| Compound | Case | Functional | Remark | Initial-state In 1s binding-energy shift (relative to its element's mean in the defect-free film) [eV] | Initial-state In 1s binding-energy shift (relative to the same atom without the defect) [eV] |
|---|---|---|---|---|---|
| amorphous In-Zn mixed oxide with a molar In-to-Zn ratio of 2:1 | In atom (with a share of the trapped electrons; neighbours O at 2.12, 2.14, 2.21, 2.21 and 2.38 Å; nearest metal In at 2.81 Å; 4.39 Å from the defect) at interstitial H (charge -1; as a hydroxyl; nearest metals In at 2.4 Å, In at 2.5 Å, In at 2.6 Å, Zn at 2.6 Å and In at 2.9 Å) | r²SCAN | not checked against measurements; a learned potential made the glass; the structure isn't a minimum in HSE06; it may ionize in a larger cell; metals trap two of the electrons, and in HSE06 such forms are almost never as stable as charge +1; includes a lasting rearrangement of the glass; without the cell's charged background, about 0.2 eV higher per unit of positive charge; with the core hole its sign may differ | 0.23 | 0.12 |
| a-InGaZnO (In:Ga:Zn = 3:2:1) | In atom (bonded to 6 O; 3.34 Å from the defect) at an O vacancy holding one H (charge -1; as H on metal; the missing O was bonded to 2 In and 1 Ga; nearest metals In at 1.9 Å, In at 2.1 Å, Ga at 2.4 Å, Ga at 3.3 Å and Ga at 3.4 Å) | r²SCAN | not checked against measurements; a learned potential made the glass; it may ionize in a larger cell; metals trap two of the electrons, and in HSE06 such forms are almost never as stable as charge +1; without the cell's charged background, about 0.2 eV higher per unit of positive charge; with the core hole its sign may differ | -0.44 | -0.04 |
| amorphous In-Ga mixed oxide with a molar In-to-Ga ratio of 3:1 | In atom (bonded to 6 O; 2.76 Å from the defect) at an O vacancy (charge +2; the missing O was bonded to 4 In; nearest metals In at 2.5 Å, In at 2.6 Å, In at 2.7 Å, In at 2.8 Å and Ga at 2.9 Å) | r²SCAN | not checked against measurements; a learned potential made the glass; without the cell's charged background, about 0.2 eV higher per unit of positive charge; with the core hole its sign may differ | 0.29 | 0.32 |
| a-InGaZnO (In:Ga:Zn = 2:3:1) | In atom (bonded to 5 O; 3.50 Å from the defect) at interstitial H (charge -1; as H on metal; nearest metals In at 2.0 Å, In at 2.0 Å, Ga at 2.6 Å, Zn at 3.2 Å and In at 3.3 Å) | r²SCAN | not checked against measurements; a learned potential made the glass; usually not the lowest form at this charge; without the cell's charged background, about 0.2 eV higher per unit of positive charge; with the core hole its sign may differ | 0.17 | 0.07 |
| amorphous In-Ga mixed oxide with a molar In-to-Ga ratio of 2:1 | In atom (bonded to 5 O; 3.51 Å from the defect) at two interstitial H from a split H2 (charge 0; as one H on metal and a hydroxyl; the metals nearest to either H are In at 1.8 Å, Ga at 2.6 Å, In at 2.7 Å, In at 2.7 Å and In at 2.8 Å) | r²SCAN | not checked against measurements; a learned potential made the glass; with the core hole its sign may differ | -0.04 | -0.01 |
| amorphous In-Ga-Zn oxide (In:Ga:Zn = 2:1:2) | In atom (bonded to 6 O; 3.49 Å from the defect) at an O vacancy with one H 3.2 Å away (charge -1; as H on metal; the missing O was bonded to 1 In, 1 Ga and 2 Zn; the metals nearest to the vacant site are Ga at 1.5 Å, In at 1.9 Å, Zn at 2.2 Å, In at 3.0 Å and In at 3.6 Å) | r²SCAN | not checked against measurements; a learned potential made the glass; metals trap two of the electrons, and in HSE06 such forms are almost never as stable as charge +1; without the cell's charged background, about 0.2 eV higher per unit of positive charge; with the core hole its sign may differ | -0.27 | -0.24 |
| amorphous In-Zn mixed oxide with a molar In-to-Zn ratio of 5:1 | In atom (bonded to 5 O; 3.40 Å from the defect) at an O vacancy (charge +2; the missing O was bonded to 3 In; nearest metals In at 2.5 Å, In at 2.6 Å, In at 2.6 Å, In at 3.4 Å and In at 3.4 Å) | r²SCAN | not checked against measurements; a learned potential made the glass; without the cell's charged background, about 0.2 eV higher per unit of positive charge; with the core hole its sign may differ | 0.42 | 0.22 |
| a-InGaZnO (In:Ga:Zn = 1:1:2) | In atom (bonded to 6 O; 3.97 Å from the defect) at interstitial H (charge -1; as H on metal; nearest metals Zn at 1.7 Å, Zn at 1.8 Å, Zn at 2.8 Å, Zn at 3.0 Å and In at 3.0 Å) | r²SCAN | not checked against measurements; a learned potential made the glass; usually not the lowest form at this charge; without the cell's charged background, about 0.2 eV higher per unit of positive charge; with the core hole its sign may differ | -0.16 | -0.02 |
| a-InGaZnO (In:Ga:Zn = 3:1:2) | In atom (with a share of the trapped electrons; neighbours O at 2.14, 2.14, 2.23, 2.56 and 2.62 Å; nearest metal In at 3.05 Å; 1.74 Å from the defect) at an O vacancy with one H 2.0 Å away (charge -1; as H on metal; the missing O was bonded to 3 In; the metals nearest to the vacant site are In at 1.7 Å, In at 1.7 Å, In at 2.2 Å, Ga at 3.6 Å and Ga at 3.6 Å) | r²SCAN | not checked against measurements; a learned potential made the glass; metals trap two of the electrons, and in HSE06 such forms are almost never as stable as charge +1; without the cell's charged background, about 0.2 eV higher per unit of positive charge; with the core hole its sign may differ | 0.16 | 0.31 |
| amorphous In-Ga oxide (In:Ga = 1:2) | In atom (bonded to 5 O; 2.95 Å from the defect) at interstitial H (charge -1; as H on metal; nearest metals In at 1.8 Å, Ga at 2.3 Å, Ga at 2.5 Å, In at 3.0 Å and In at 3.1 Å) | r²SCAN | not checked against measurements; a learned potential made the glass; usually not the lowest form at this charge; without the cell's charged background, about 0.2 eV higher per unit of positive charge; with the core hole its sign may differ | 0.47 | -0.05 |
| a-InGaZnO (In:Ga:Zn = 5:1:6) | In atom (bonded to 5 O; 3.60 Å from the defect) at interstitial H (charge -1; as a hydroxyl; nearest metals Zn at 2.5 Å, Zn at 2.6 Å, Ga at 2.6 Å, Zn at 2.7 Å and Zn at 3.0 Å) | r²SCAN | not checked against measurements; a learned potential made the glass; it may ionize in a larger cell; metals trap two of the electrons, and in HSE06 such forms are almost never as stable as charge +1; includes a lasting rearrangement of the glass; without the cell's charged background, about 0.2 eV higher per unit of positive charge; with the core hole its sign may differ | -0.18 | 0.03 |
| amorphous In-Zn mixed oxide with a molar In-to-Zn ratio of 1:5 | In atom (bonded to 5 O; to 6 O without the defect; 2.29 Å from the defect) at an O vacancy (charge 0; the missing O was bonded to 2 In and 2 Zn; nearest metals Zn at 1.7 Å, In at 1.9 Å, In at 2.3 Å, Zn at 2.3 Å and Zn at 2.9 Å) | r²SCAN | not checked against measurements; a learned potential made the glass; it may ionize in a larger cell; with the core hole its sign may differ | -0.04 | 0.38 |
| amorphous In-Zn oxide (In:Zn = 1:1) | In atom (bonded to 5 O; to 6 O without the defect; 3.23 Å from the defect) at interstitial H (charge +1; as a hydroxyl; nearest metals In at 2.6 Å, In at 2.7 Å, In at 2.8 Å, Zn at 3.0 Å and In at 3.1 Å) | r²SCAN | not checked against measurements; a learned potential made the glass; without the cell's charged background, about 0.2 eV higher per unit of positive charge; with the core hole its sign may differ | 0.24 | 0.22 |
| amorphous In-Ga-Zn oxide (In:Ga:Zn = 4:1:1) | In atom (bonded to 5 O; 3.08 Å from the defect) at an O vacancy holding one H (charge +1; as H on metal; the missing O was bonded to 3 In; nearest metals In at 2.1 Å, In at 2.3 Å, In at 2.5 Å, In at 3.1 Å and In at 3.2 Å) | r²SCAN | not checked against measurements; a learned potential made the glass; without the cell's charged background, about 0.2 eV higher per unit of positive charge; with the core hole its sign may differ | 0.20 | 0.13 |
| amorphous In-Ga-Zn oxide (In:Ga:Zn = 2:1:3) | In atom (bonded to 5 O; 3.37 Å from the defect) at interstitial H (charge +1; as a hydroxyl; nearest metals Zn at 2.3 Å, Zn at 2.5 Å, Zn at 2.5 Å, Zn at 2.6 Å and Ga at 2.8 Å) | r²SCAN | not checked against measurements; a learned potential made the glass; without the cell's charged background, about 0.2 eV higher per unit of positive charge; with the core hole its sign may differ | -0.06 | 0.06 |
| amorphous In-Ga-Zn oxide (In:Ga:Zn = 10:1:1) | In atom (bonded to 5 O; to 6 O without the defect; 3.99 Å from the defect) at an O vacancy (charge +2; the missing O was bonded to 4 In; nearest metals In at 2.3 Å, In at 2.5 Å, In at 2.5 Å, In at 3.1 Å and In at 3.6 Å) | r²SCAN | not checked against measurements; a learned potential made the glass; without the cell's charged background, about 0.2 eV higher per unit of positive charge; with the core hole its sign may differ | 0.11 | 0.09 |
| amorphous In2O3 | In atom (bonded to 5 O; to 4 O without the defect; 2.84 Å from the defect) at interstitial H (charge -1; as a hydroxyl; nearest metals In at 2.7 Å, In at 2.8 Å, In at 2.9 Å, In at 3.2 Å and In at 3.7 Å) | r²SCAN | not checked against measurements; a learned potential made the glass; metals trap two of the electrons, and in HSE06 such forms are almost never as stable as charge +1; without the cell's charged background, about 0.2 eV higher per unit of positive charge; with the core hole its sign may differ | -0.29 | -0.10 |